DFT results

Calculations on CsRbWS₄ (cesium rubidium tungsten sulfide) (P2₁/m, #11) with HSE06 yield a calculated band gap of 3.00 eV.

Calculations on NaLi₂YBi₂ intermetallic (P-3m1, #164) with r2SCAN yield an energy above the ground-state hull of 0.0 meV/atom, an atomisation energy per atom of 2.93 eV per atom, a density of 6.22 g/cc and a formation energy with SOC of -0.756 eV per atom.